With HSE06 hybrid DFT, we obtain for Rb<sub>2</sub>NiI<sub>4</sub> (P4/mmm) a calculated E<sub>g</sub>^dir of 2.45 eV.
With r2SCAN meta-GGA, we obtain for Nb<sub>3</sub>W<sub>17</sub> (R3m) a calculated energy band gap of 0.00 eV.
Calculations on Ti3Sn (Cmcm) with GGA-PBE yield a cell volume per atom of 18.1 Å³ per atom.
With GGA-PBE, we obtain for CsCl-type HfRh a net spin moment of 0.00 μB/atom.
With r²SCAN+U, we obtain for Li<sub>2</sub>Ag<sub>2</sub>Bi<sub>2</sub>NiO<sub>8</sub> (P2/m) an enthalpy of formation of -1.11 eV per atom.
With r²SCAN+rVV10, we obtain for Bi<sub>2</sub>Se<sub>3</sub> (P2<sub>1</sub>2<sub>1</sub>2<sub>1</sub>) an enthalpy of formation of -0.38 eV per atom. As measured, Bi2Se3 (R-3m) has a formation enthalpy of -33.9 kcal/mol (298 K, free-energy function of solid estimated, Knudsen effusion).
With r2SCAN meta-GGA, we obtain for Ba<sub>3</sub>Mn<sub>4</sub>Pb<sub>2</sub>Bi<sub>2</sub> (I4/mmm) a net spin moment of 0.00 μB/atom.
Calculations on BiTh<sub>3</sub>Se<sub>4</sub>Br (Pm) with HSEsol yield a calculated energy band gap of 0.41 eV.
With GGA-PBE, we obtain for LiCoS<sub>2</sub> (P-3m1) a cell volume per atom of 14.3 Å³ per atom.
Calculations on PaO<sub>2</sub>Cl (Cmcm) (treated as non-magnetic) with r²SCAN+rVV10 yield an enthalpy of formation of -3.41 eV per atom.
Calculations on Li3WO3F3 (Cm) with r2SCAN meta-GGA yield a calculated energy band gap of 0.80 eV.
With DD-r²SCANH with spin-orbit coupling, we obtain for CsKCa<sub>2</sub>F<sub>6</sub> (Imm2) a DD-r²SCANH direct–fundamental gap difference E<sub>g</sub>,dir − E<sub>g</sub> of 0.00 eV.
With r²SCAN+U, we obtain for KCoMnF7 (Imma) an energetic preference for ferromagnetism over the lowest-lying alternative ordering of 5 meV per magnetic atom.
Calculations on LuSbO<sub>4</sub> (P2<sub>1</sub>/c) with r2SCAN meta-GGA yield a net spin moment of 0.00 μB/atom.
With r2SCAN meta-GGA, we obtain for Mg3Sb2 (P-3m1) a net spin moment of 0.00 μB/atom.
Calculations on Ca<sub>2</sub>SiSe<sub>4</sub> (Pnma) with r²SCANh yield an enthalpy of formation of -1.59 eV per atom.